Simulation summary

At the DFT-PBEsol level, HfZr<sub>2</sub>TaN<sub>4</sub> (space group P3m1, No. 156) (ε<sub>biax</sub> = -1.5% in the (0001) plane) shows a density of states within about 0.4 eV of the Fermi level of 0.325 states/eV per atom.
According to DFT-PBE, Ti<sub>8</sub>CN<sub>7</sub> (space group Cmmm, No. 65) (ε<sub>biax</sub> = +2% in the (001) plane) has a density of states within about 0.4 eV of the Fermi level of 0.422 states/eV per atom, an energy relative to the unstrained cell of 14.13 meV/atom and a mean in-plane stress, positive in tension of 11.35 GPa.
At the DFT-r2SCAN level, CoPt<sub>3</sub>Ni<sub>2</sub> (space group P2/m, No. 10) shows a density of states within about 0.4 eV of the Fermi level of 0.951 states/eV per atom, a spin polarisation near the Fermi level of -59.08 % and a largest spin moment on one atom of 2.134 μB.
According to DFT-PBEsol, α-Ta<sub>5</sub>Si<sub>3</sub> (space group I4/mcm, No. 140) (ε<sub>biax</sub> = -0.8% in the (001) plane) has a density of states within about 0.4 eV of the Fermi level of 0.376 states/eV per atom, an energy relative to the unstrained cell of 2.792 meV/atom and a mean in-plane stress, positive in tension of -3.577 GPa.
According to rev-vdW-DF2, Sn3C2Ge (space group P63mc) has a density of states within about 0.4 eV of the Fermi level of 0.209 states/eV per atom.
At the PW91 level, AuCuSn2 (space group R-3) (+2% biaxial strain in the (0001) plane, other dimensions held) shows a density of states within about 0.4 eV of the Fermi level of 0.370 states/eV per atom, an energy relative to the unstrained cell of 7.958 meV/atom and a mean in-plane stress, positive in tension of 2.721 GPa.
According to LAK, TaRuSi (space group Ima2) (-1% biaxial strain in the (001) plane) has a density of states within about 0.4 eV of the Fermi level of 0.623 states/eV per atom.
According to SCAN, HfV2TaN4 (space group P3m1) (on the lattice of HfTi2TaN4) has a density of states within about 0.4 eV of the Fermi level of 0.469 states/eV per atom.
According to DFT (LDA), HfTi<sub>2</sub>V<sub>3</sub>N<sub>6</sub> (space group C2/m, No. 12) (+2% [001] uniaxial strain, lateral dimensions fixed) has a density of states within about 0.4 eV of the Fermi level of 0.580 states/eV per atom.
According to revPBE, Zr<sub>4</sub>RuPt<sub>3</sub>Si<sub>4</sub> (space group Pm, No. 6) (+3% [010] uniaxial strain, lateral dimensions fixed) has a density of states within about 0.4 eV of the Fermi level of 0.540 states/eV per atom.
According to optB88-vdW, BaSr2Nb3O9 (space group P4/mmm) (remark: doubtful) has a density of states within about 0.4 eV of the Fermi level of 0.236 states/eV per atom.
According to revTPSS, Mg<sub>10</sub>TlAl (space group C2, No. 5) has a density of states within about 0.4 eV of the Fermi level of 0.395 states/eV per atom.
According to DFT (LDA), AlB2As3 (space group P-6m2) (at 8 GPa) has a density of states within about 0.4 eV of the Fermi level of 0.256 states/eV per atom.
According to DFT-PBEsol, TiB (space group P4/mmm, No. 123) has a density of states within about 0.4 eV of the Fermi level of 0.568 states/eV per atom.
At the PBE+D3(BJ) level, Sn3ReS6Se2 (space group P3m1) shows a density of states within about 0.4 eV of the Fermi level of 0.261 states/eV per atom.
At the DFT-PBE level, MnOsPtGa (space group R3m) (+4.5% uniaxial strain along [0001]) shows a density of states within about 0.4 eV of the Fermi level of 0.603 states/eV per atom, a largest spin moment on one atom of 3.463 μB, an energy relative to the unstrained cell of 21.92 meV/atom and a uniaxial stress, positive in tension of 10.33 GPa.